Computed values

Mg2Zr3TiO10 (space group Cm) / HSE06 / density 4.275 g/cm³ / mean distance to the nearest neighbour 1.976 Å / lattice constant a 10.19 Å / lattice constant b 3.918 Å / lattice constant c 10.32 Å / β of the conventional cell 91.15 °
CuInTe2 (space group I-42d) / r2SCAN / density 5.936 g/cm³ / mean distance to the nearest neighbour 2.646 Å / lattice constant a 6.233 Å / lattice constant c 12.49 Å / mean distance from the Te site to its 4 nearest neighbours 2.706 Å; vs measured: density 6.1 g/cm³ (chalcopyrite), a = 6.179, c = 12.36 Å (tetragonal)
monoclinic Zn3CdO2Se2 (space group C2, #5) / r2SCAN / density 5.898 g/cm³ / mean distance to the nearest neighbour 2.128 Å / lattice constant a 11.37 Å / lattice constant b 5.152 Å / lattice constant c 5.292 Å / β of the conventional cell 115.1 °
CdZn3O4 (space group P-4m2) / r2SCAN / density 6.047 g/cm³ / mean distance to the nearest neighbour 2.003 Å / lattice constant a 3.290 Å / lattice constant c 9.454 Å / mean distance from the O site to its 4 nearest neighbours 2.029 Å
tetragonal MoNiSi2 (space group P4/nmm, #129) / r2SCAN / density 6.770 g/cm³ / mean distance to the nearest neighbour 2.391 Å / lattice constant a 3.481 Å / lattice constant c 8.536 Å / mean distance from the Mo site to its 12 nearest neighbours 2.718 Å
tetragonal Au5InP (space group P4/mmm, #123) / r2SCAN / density 14.53 g/cm³ / mean distance to the nearest neighbour 2.710 Å / lattice constant a 4.296 Å / lattice constant c 7.002 Å / mean distance from the Au site to its first shell of neighbours 2.830 Å
Zn3CdAs8 (space group P-3m1) / r2SCAN / density 6.386 g/cm³ / mean distance to the nearest neighbour 2.641 Å / lattice constant a 7.413 Å / lattice constant c 4.961 Å / mean distance from Cd to its 6 nearest neighbours 2.827 Å / mean distance from Zn to its 6 nearest neighbours 2.725 Å
Sn4SSeTe2 (space group Pmm2) / r2SCAN / density 5.890 g/cm³ / mean distance to the nearest neighbour 2.918 Å / lattice constant a 4.306 Å / lattice constant b 6.202 Å / lattice constant c 8.878 Å / mean distance from the Sn site to its 6 nearest neighbours 3.104 Å
LaSc2InN4 (space group Pmmm) / r2SCAN / density 6.083 g/cm³ / mean distance to the nearest neighbour 2.321 Å / lattice constant a 3.342 Å / lattice constant b 4.898 Å / lattice constant c 6.663 Å / mean distance from the La site to its 6 nearest neighbours 2.453 Å
rhombohedral KLaO2 (space group R3m, #160) / r2SCAN / density 4.629 g/cm³ / mean distance to the nearest neighbour 2.546 Å / lattice constant a 3.685 Å / lattice constant c 19.22 Å / mean distance from the La site to its 6 nearest neighbours 2.453 Å; vs measured: KLaO2 (α-NaFeO2 type, R-3m): density 4.68 g/cm³ (powder, directly measured, not X-ray density)
cubic Sr3AsBr3 (space group Pm-3m, #221) / HSE06 / density 3.900 g/cm³ / mean distance to the nearest neighbour 3.132 Å / lattice constant a 6.265 Å / mean distance from the As site to its 6 nearest neighbours 3.132 Å
cubic copper(I) tetracyanoborate (CuBC4N4) (space group P-43m, #215), -1.6% biaxial strain in the (001) plane / r2SCAN / density 1.906 g/cm³ / mean distance to the nearest neighbour 1.272 Å / shortest distance from C to its first shell of neighbours 1.152 Å / longest distance from C to its first shell of neighbours 1.152 Å / strain normal to the (001) plane 2.766 %; vs measured: unstrained CuBC4N4 (P-43m): density 1.94 g/cm³ (experimental density, not X-ray)
rhombohedral Ga7As4Sb3 (space group R3m, #160) / r2SCAN / density 5.396 g/cm³ / mean distance to the nearest neighbour 2.503 Å / lattice constant a 4.154 Å / lattice constant c 71.22 Å / mean distance from the Ga site to its 4 nearest neighbours 2.545 Å
orthorhombic RbNa2H3 (space group Immm, #71) / r2SCAN / density 2.030 g/cm³ / mean distance to the nearest neighbour 2.412 Å / lattice constant a 3.874 Å / lattice constant b 4.753 Å / lattice constant c 11.95 Å / mean distance from the Rb site to its 8 nearest neighbours 3.094 Å
monoclinic ordered TiTe0.75Se0.25 (space group C2, #5) / r2SCAN / density 6.702 g/cm³ / mean distance to the nearest neighbour 2.708 Å / lattice constant a 5.086 Å / lattice constant b 12.52 Å / lattice constant c 5.083 Å / β of the conventional cell 90.03 °
ZrNi2B2 (space group I4/mmm) / r2SCAN / density 7.432 g/cm³ / mean distance to the nearest neighbour 2.090 Å / mean distance from Zr to its 16 nearest neighbours 2.682 Å
orthorhombic W3Zn2CdAl6 (space group Fmmm, #69) / r2SCAN / density 8.738 g/cm³ / mean distance to the nearest neighbour 2.669 Å / lattice constant a 5.415 Å / lattice constant b 8.279 Å / lattice constant c 16.22 Å / mean distance from Zn to its 12 nearest neighbours 2.770 Å
Sc3In3GaN7 (space group R3m) / r2SCAN / density 6.598 g/cm³ / mean distance to the nearest neighbour 2.245 Å / lattice constant a 3.215 Å / lattice constant c 54.59 Å / mean distance from the Ga site to its 6 nearest neighbours 2.191 Å
SrMoIr (space group P4/nmm) / r2SCAN / density 8.594 g/cm³ / mean distance to the nearest neighbour 2.797 Å / lattice constant a 4.564 Å / lattice constant c 6.971 Å / mean distance from the Mo site to its 4 nearest neighbours 2.513 Å
trigonal Sr3Ti2ZrO9 (space group P-3m1, #164) / HSE06 / density 5.235 g/cm³ / mean distance to the nearest neighbour 2.116 Å / lattice constant a 5.614 Å / lattice constant c 6.900 Å / mean distance from the Zr site to its 6 nearest neighbours 2.060 Å
Ti6InPb (space group Pm-3) / r2SCAN / density 6.948 g/cm³ / mean distance to the nearest neighbour 2.692 Å / lattice constant a 5.261 Å / mean distance from the Pb site to its 12 nearest neighbours 2.946 Å
orthorhombic LuZr3 (space group Pmm2, #25) / r2SCAN / density 7.596 g/cm³ / mean distance to the nearest neighbour 3.199 Å / lattice constant a 3.300 Å / lattice constant b 5.173 Å / lattice constant c 5.744 Å / mean distance from the Lu site to its 12 nearest neighbours 3.271 Å
monoclinic calcium disulphide (CaS2) (space group C2/c, #15) / r2SCAN / density 2.583 g/cm³ / mean distance to the nearest neighbour 2.370 Å / lattice constant a 8.841 Å / lattice constant b 4.347 Å / lattice constant c 8.016 Å / β of the conventional cell 119.5 °
monoclinic CsRbBi2F8 (space group C2, #5) / PBEsol / density 5.784 g/cm³ / mean distance to the nearest neighbour 2.397 Å / lattice constant a 15.18 Å / lattice constant b 4.170 Å / lattice constant c 7.241 Å / β of the conventional cell 99.08 °
tetragonal Ti3Ni (space group P4/mmm, #123) / r2SCAN / density 5.560 g/cm³ / mean distance to the nearest neighbour 2.655 Å / lattice constant a 2.982 Å / lattice constant c 6.796 Å / mean distance from the Ni site to its 12 nearest neighbours 2.726 Å
cubic Co7Au (space group Fm-3m, #225) / r2SCAN / density 10.76 g/cm³ / mean distance to the nearest neighbour 2.552 Å / lattice constant a 7.219 Å / mean distance from the Au site to its 12 nearest neighbours 2.552 Å
Mg6BeSe3Te4 (space group R3m) / HSE06 / density 3.710 g/cm³ / mean distance to the nearest neighbour 2.588 Å / lattice constant a 4.321 Å / lattice constant c 74.92 Å / mean distance from the Be site to its 4 nearest neighbours 2.508 Å
trigonal BaCdBiH (space group P3m1, #156) / HSE06 / density 6.998 g/cm³ / mean distance to the nearest neighbour 2.387 Å / lattice constant a 4.851 Å / lattice constant c 5.354 Å / mean distance from the Cd site to its first shell of neighbours 1.910 Å
orthorhombic Ti3Ni2PdGe3 (space group Amm2, #38) / r2SCAN / density 7.545 g/cm³ / mean distance to the nearest neighbour 2.460 Å / lattice constant a 3.717 Å / lattice constant b 10.79 Å / lattice constant c 6.423 Å / mean distance from Pd to its 4 nearest neighbours 2.513 Å
monoclinic Rb2YBiTe4 (space group P2/m, #10) / r2SCAN / density 5.284 g/cm³ / mean distance to the nearest neighbour 3.262 Å / lattice constant a 7.940 Å / lattice constant b 4.559 Å / lattice constant c 8.895 Å / β of the conventional cell 107.1 °
rhombohedral SrMg2As2O8 (space group R-3, #148) / r2SCAN / density 4.365 g/cm³ / mean distance to the nearest neighbour 1.835 Å / lattice constant a 4.986 Å / lattice constant c 21.95 Å
rhombohedral HgInPTe (space group R3m, #160) / r2SCAN / density 6.540 g/cm³ / mean distance to the nearest neighbour 2.602 Å / lattice constant a 4.345 Å / lattice constant c 22.08 Å / mean distance from the Te site to its 4 nearest neighbours 2.835 Å